Calculated properties

Compound & Case & Theory & Remark & Core-level Cl 2p3/2 binding energy (from the vacuum level of the adsorbate-free surface, calibrated to one measured line) [eV] \\
\hline
amorphous SiO2 with 4.1 F per nm² & Cl atom (bonded to Si of the surface) of reacted MoOCl4 (split into Cl3MoO (on O) and Cl (on Si)), coverage 0.69 per nm² & r²SCAN ΔSCF on r²SCAN+rVV10 geometries & its lab check passed, but had no case like this; one small patch, and a learned potential made the glass; the surface is metastable, as it has a lower form; other products may be lower & 206.06 \\